Computed values

r2SCAN run on Ag₇BiF₁₂ [No. 148] finished: mean Bader charge (Ag) = 0.92 e, mean Bader charge (Bi) = 2.23 e, mean Bader charge (F) = -0.72 e
r2SCAN run on AgSnF₅ [No. 15] finished: mean Bader charge (Ag) = 0.86 e, mean Bader charge (Sn) = 2.84 e, mean Bader charge (F) = -0.74 e